Computed values

r²SCAN gives tetragonal Ba2Ag4GaSn3 [P-4m2] an interband contribution to ε2 at 3 eV of 9.2 and an interband contribution to ε2 at 5 eV of 5.6.